When MnSiCO (Cm) (-1.5% biaxial strain in the (001) plane) is calculated with DFT-PBE, the theoretical E_gap is 1.07 eV.